compound, case, theory, remark, result
"slab model of the tetragonal HfO2 (100) surface (P42/nmc, free-standing, 8 cation layers)", "each surface loses 1 O per 37 Å² cell and gains 2 F per O lost, hkl referred to a 3.6 × 3.6 × 5.2 Å cell", r2SCAN+rVV10, not checked against measurements; it may have no barrier to the lower form; only metastable; the k-mesh can miss a band edge, ionization energy of the surface with the higher vacuum level 8.96 eV; ionization energy of the surface with the lower vacuum level 8.33 eV; E_vac − E_CBM at the surface with the higher vacuum level 4.26 eV; electron affinity of the surface with the lower vacuum level 3.63 eV; computed band gap E_g (counting any surface states) 4.70 eV
polar o-phase (Pca21) ZrO2 (101) film with 8 layers of metal ions and vacuum on both sides, "polar axis along c, under +1.5% biaxial strain, 1 OH⁻ adsorbed on the positive surface and 1 H⁺ on the negative surface per 38 Å² cell", one-shot HSE06 on r2SCAN+rVV10 orbitals and geometries, not checked against measurements; sensitive to the arrangement of H; the k-mesh can miss a band edge, IP of the P+ surface 7.70 eV; IE of the P⁻ face 6.25 eV; EA (positive polar face) 3.02 eV; P− surface electron affinity 1.58 eV; computed band gap E_g (counting any surface states) 4.68 eV